Computed values

PrBr3 in Cmcm by B1WC -> theoretical energy gap 2.36 eV
HgZn3S3Te in P3m1 by PET-MAD-S 1.6+D3(BJ) (machine-learned potential) -> E_form -0.67 eV atom⁻¹